At the PBEsol level, NaAsSeTe (P3m1) shows an average volume per atom of 33.0 Å^3/atom.

According to PET-OMAD-S (machine-learned potential), Sn2Ge3Se3Te2 (R3m) has an average volume per atom of 25.4 Å^3/atom.